According to optB88-vdW//rev-vdW-DF2, the elementary step HCHO* + * → CH₂* + O* on Rh(111) (remark: the same calculation in rev-vdW-DF2 missed its lab check) has an activation energy from the adsorbed reactant of 1.08 eV and a transition-state energy referenced to the vapor-phase reactant of -0.03 eV. According to RPBE//rev-vdW-DF2, the elementary step SiH₂Cl* + * → SiH₂* + Cl* on Ni(111) has an activation energy from the adsorbed reactant of 0.45 eV.